Simulation summary

crystal  symmetry  case  functional  remark  result
diamond cubic Si  Fd-3m  C on Si's site next to In on Si's site, charge -1, C3v symmetry, local vibrational mode: the highest of 2, 2-fold degenerate  r²SCAN  -  fractional contribution of the defect's carbon atom to the kinetic energy of the mode 0.81; maximum kinetic energy distribution (KED) fraction among the 3 silicon atoms 1.95 Å from the defect's carbon 0.06; kinetic energy fraction of the mode localized on the 2nd largest contributor of the 3 Si neighbors at 1.95 Å from the defect C 0.06; 3rd largest fractional contribution to the mode kinetic energy among the 3 Si neighbors 1.95 Å away from the C of the defect 0.06
quartz (silicon dioxide)  P3221  Ge_Si-H_i complex, charge +1, C1 symmetry, local vibrational mode: the 2nd highest of 2, a bend or wag of H across its bond to O  r²SCAN  less sure, as it changed much in a smaller cell; may lie within the host's longitudinal optical band  fractional contribution of the defect's hydrogen atom to the kinetic energy of the mode 0.81; fractional contribution to the kinetic energy of the mode from one oxygen atom located 0.99 Å from the defect hydrogen 0.08; inclination to the c axis of the motion of the hydrogen atom in the defect 59 deg